Calculated properties

When CoNiAgIr (Pmm2, no. 25) (-0.5% uniaxial deformation along [010]) is calculated with HSE06, the volume is 14.3 Å^3/atom.
We ran PBEsol on ScHfCu4 (P4/mmm, no. 123) and found that its volume is 14.6 Å^3/atom.
We ran PET-OMAD-S (machine-learned potential) on AgBiSTe (R3m, no. 160) and found that its volume is 24.5 Å^3/atom.
We ran r²SCAN+D3(BJ) on HfTaVC2 (C2, no. 5) and found that its volume is 12.8 Å^3/atom.
We ran PBEsol on Cd2STe (R3m, no. 160) and found that its volume is 29.2 Å^3/atom.
When Ag4SrAs2 (R-3m, no. 166) is calculated with r²SCAN, the volume is 21.0 Å^3/atom.
We ran PET-OMat-S (machine-learned potential) on VCr3B2 (Fmm2) (+1.6% uniaxial strain along [001]) and found that its volume is 9.8 Å^3/atom.
We ran SevenNet-l3i5 (machine-learned potential) on CuRh2Pt (I-4m2, no. 119) and found that its volume is 14.2 Å^3/atom.
When Pt2SiGe2 (Cm) is calculated with r²SCAN, the volume is 18.5 Å^3/atom.
We ran HSE06 on Nb3Al5As (C2, no. 5) and found that its volume is 16.3 Å^3/atom.
When AlAu3 (Pm-3m, no. 221) is calculated with vdW-DF-cx, the volume is 16.6 Å^3/atom.
We ran PBEsol on Sn3N4 (R-3m, no. 166) and found that its volume is 13.0 Å^3/atom.
When Zr2GaC (C2/m, no. 12) is calculated with PET-OMAD-S (machine-learned potential), the volume is 16.5 Å^3/atom.
We ran PET-MAD-S 1.6 (machine-learned potential) on ZnMoN2 (P63/mmc) and found that its volume is 9.7 Å^3/atom.
When trigonal Cs3Bi2Cl9 (P-3m1, no. 164) is calculated with PBEsol, the volume is 33.5 Å^3/atom.
When MoReSi (P-62m, no. 189) is calculated with r²SCAN, the volume is 14.1 Å^3/atom.
We ran OFR2 on Zr4CN3 (I4/mmm, no. 139) and found that its volume is 12.2 Å^3/atom.
We ran r²SCAN on Sc2NS (R-3m, no. 166) and found that its volume is 14.3 Å^3/atom.
We ran r²SCANh on RbNaZn2As2 (P-3m1, no. 164) and found that its volume is 24.8 Å^3/atom.
We ran PET-MAD-S 1.6+D3(BJ) (machine-learned potential) on Al2TeSeAt2 (P-1, no. 2) and found that its volume is 34.4 Å^3/atom.
We ran r²SCAN on Ca2ScS3 (P-3m1, no. 164) and found that its volume is 20.9 Å^3/atom.
When Pt2AuIn (P4/mmm) is calculated with HSE06, the volume is 16.7 Å^3/atom.
We ran PBEsol on Al4HfTiO10 (Amm2, no. 38) and found that its volume is 10.6 Å^3/atom.
When InGaZnO4 (R3m, no. 160) is calculated with SOGGA11, the volume is 12.1 Å^3/atom.
When Pb2HgSnSe4 (P2/m, no. 10) is calculated with PET-OMAD-S (machine-learned potential), the volume is 26.4 Å^3/atom.
When RbSnInBr4Cl2 (C2, no. 5) is calculated with r²SCAN+D3(BJ), the volume is 36.0 Å^3/atom.
When BaAgO2 (Cmcm) is calculated with r²SCAN+D3(BJ), the volume is 17.7 Å^3/atom.
We ran r²SCAN on Sr2Sn4Sb3As (Cm, no. 8) and found that its volume is 31.6 Å^3/atom.
We ran HISS on MoP2 (C2/m, no. 12) and found that its volume is 14.1 Å^3/atom.
We ran LDA on TiPt2In (P4/mmm) (remark: doubtful: it relaxed to a cell whose proportions differ from the given one's by over 8%) and found that its volume is 16.4 Å^3/atom.
When Zr2S (P63/mmc) is calculated with SCAN, the volume is 20.3 Å^3/atom.
When Al4AsSb3 (Amm2, no. 38) is calculated with revTPSS, the volume is 27.8 Å^3/atom.